r2SCAN+rVV10 gives tetragonal NbRu(101) on top of cubic ZrO$_2$(111) (remark: this method failed a lab check: work of separation) a work of interfacial separation of 2.21 J m-2. r2SCAN+rVV10 with HSE06 band edges predicts that tetragonal WO$_3$(001) on top of orthorhombic Ta$_3$N$_5$(110) has a ΔE$_v$ (WO$_3$ relative to Ta$_3$N$_5$) of -1.90 eV and a ΔE$_c$ (WO$_3$ relative to Ta$_3$N$_5$) of -2.47 eV. r2SCAN+rVV10 gives a Ti$_2$CCl$_2$ contact to ML antimonene a W$_{ad}$ (unrelaxed) of 0.212 J m-2, an interlayer distance of 3.64 angstrom, a WF of the contact of 4.37 eV and a ΔE$_{vac}$ on adding the sheet of 0.0776 eV. r2SCAN+rVV10 gives hexagonal Pt$_2$B(0001) on top of orthorhombic BaSiN$_2$(010) a shortest interatomic distance across the interface of 3.33 angstrom and an interfacial dipole energy of 3.52 eV. r2SCAN with hybrid band edges predicts that amorphous Al0.5B0.5O0.33N0.78 on GaN (remark: a learned potential made the glass; this method failed a lab check: barrier for electrons) has a ΔE$_c$ (Al$_{0.5}$B$_{0.5}$O$_{0.33}$N$_{0.78}$ relative to GaN) of 2.57 eV. r2SCAN+rVV10 gives tetragonal PbBrF(001) on top of cubic Ge(100), coincidence cell 4 a work of interfacial separation of 0.347 J m-2, a shortest interatomic distance across the interface of 2.69 angstrom and an interfacial dipole energy of 0.201 eV. r2SCAN+rVV10 gives monolayer PtSeTe stacked on monolayer Mo$_x$W$_{1-x}$Se$_2$ (x = 0.5) an E$_{bind}$ of 15.9 meV/Å^2, an interlayer distance of 3.66 angstrom and an interface dipole potential step of -0.0759 eV. r2SCAN+rVV10 gives tetragonal NaMgAs(001) on top of trigonal Te(10$\bar{1}$0) a work of interfacial separation of 0.512 J m-2, a shortest interatomic distance across the interface of 2.73 angstrom and an interfacial dipole energy of -1.68 eV.